Computed values

- PtBe (111) (P2$_{1}$3): DFT (r2SCAN) E$_{surf}$ 1.91 J/m2
- SrSc$_{11}$Zr$_{4}$N$_{16}$ (001) (I4/mmm): DFT (r2SCAN) E$_{surf}$ 1.09 J/m2
- SrSi7P10 (P1), (010) surface: DFT (r2SCAN) (remark: may be polar) E$_{surf}$ 0.81 J/m2
- Heusler Pd$_{2}$TiAl (211) (Fm$\bar{3}$m): DFT (r2SCAN) E$_{surf}$ 1.77 J/m2
- BiCu$_{16}$Zn$_{8}$Si$_{7}$Te$_{31}$I (11$\bar{1}$) (Cm): DFT (r2SCAN) E$_{surf}$ 0.34 J/m2
- Ba2CeThO6 (P21/c), (11-2) surface: DFT (r2SCAN) (remark: perhaps lowered by a distortion) E$_{surf}$ 0.91 J/m2
- CsAuGa$_{2}$S$_{4}$ (111) (P2/m): r2SCAN+rVV10 E$_{surf}$ 0.29 J/m2
- ThHf$_{5}$N$_{8}$ (110) (P4$_{3}$32): DFT (r2SCAN) E$_{surf}$ 1.67 J/m2
- InAl$_{3}$P$_{4}$ (103) (I$\bar{4}$2m): DFT (r2SCAN) E$_{surf}$ 1.15 J/m2
- Be20PoS19 (I-4), (310) surface: DFT (r2SCAN) E$_{surf}$ 0.63 J/m2
- Cu$_{3}$Mn$_{2}$Ta$_{2}$O$_{12}$ (100) (Pn$\bar{3}$): r2SCAN+U (remark: may be polar) E$_{surf}$ 1.42 J/m2
- Ti$_{5}$O$_{7}$ (401) (C2/m): DFT (r2SCAN) E$_{surf}$ 1.12 J/m2